DFT results

| compound | system | functional | remark | ΔG(separated reactants → reactant complex) at 25 °C [kJ mol⁻¹] | free energy of the Si–F bond-forming transition state TS1 relative to the isolated reactants at 25 °C [kJ mol⁻¹] | ΔG for forming the first intermediate, an adduct, from the separate reactants at 25 °C [kJ mol⁻¹] | ΔG of the second intermediate vs. separated reactants (adduct, 25 °C) [kJ mol⁻¹] | ΔG of TS2 vs. separated reactants (Si–N cleavage, 25 °C) [kJ mol⁻¹] | relative free energy of the product complex (PC) at 25 °C, with the sum of the isolated reactants set to zero [kJ mol⁻¹] |
|---|---|---|---|---|---|---|---|---|---|
| the aqueous cleavage of the Si-N bond of Si(NH2)2F-NH2 (a cluster model of silicon nitride) by HF2⁻ | 3 further explicit waters, etchant at 1 mol/L, associative path | PBE0-D3(BJ)/SMD//B3LYP-D4 | this method missed its lab check | 28.0 | 41.8 | -28.9 | -29.6 | -4.8 | -63.6 |